Computed values

Task: estimate the HSE06 on r²SCAN geometries result for an O atom (bonded to 3 Ga; 3.46 Å from the defect) at an O vacancy (charge 0; the missing O was bonded to 2 Ga and 1 Zn; nearest metals Zn at 1.3 Å, Ga at 1.6 Å, Ga at 2.8 Å, Ga at 3.2 Å and Ga at 3.5 Å) in amorphous gallium zinc oxide with an atomic Ga:Zn ratio of 2:1 (remark: such values missed their lab check; a learned potential made the glass; includes a lasting rearrangement of the glass).
Answer: nuclear quadrupole coupling constant C_Q of ¹⁷O 6.25 MHz

Task: estimate the LAK on r²SCAN geometries result for an O atom (neighbours Ga at 1.85 Å (which has 4 O), Zn at 2.01 Å (2 O), In at 2.11 Å (5 O); 3.26 Å from the defect) at an O vacancy with one H 2.2 Å away (charge -1; as H on metal; the missing O was bonded to 1 Ga and 2 Zn; the metals nearest to the vacant site are Zn at 1.6 Å, Ga at 1.7 Å, Zn at 1.7 Å, Zn at 2.7 Å and Zn at 3.3 Å) in amorphous InGaZnO4 (remark: such values missed their lab check; a learned potential made the glass; it may ionize in a larger cell; metals trap two of the electrons, and in HSE06 such forms are almost never as stable as charge +1).
Answer: nuclear quadrupole coupling constant C_Q of ¹⁷O 5.49 MHz and η (EFG) 0.23

Q: What does LAK on r²SCAN geometries give for an O atom (bonded to 3 In and 1 Ga; 2.53 Å from the defect) at interstitial H (charge -1; as H on metal; nearest metals Ga at 1.6 Å, In at 2.6 Å, Ga at 2.7 Å, Zn at 2.7 Å and Ga at 2.8 Å) in a-InGaZnO (In:Ga:Zn = 2:1:1) (remark: such values missed their lab check; a learned potential made the glass; usually not the lowest form at this charge)?
A: The nuclear quadrupole coupling constant C_Q of ¹⁷O is 3.83 MHz.

Task: estimate the HSE06 on r²SCAN geometries result for an O atom (bonded to 4 In at 2.12 to 2.20 Å) in a-InGaZnO (In:Ga:Zn = 10:1:1) (sample 7, generated by quenching, no defect introduced) (remark: such values missed their lab check; a learned potential made the glass; the sign means little, as η is near 1).
Answer: nuclear quadrupole coupling constant C_Q of ¹⁷O 1.65 MHz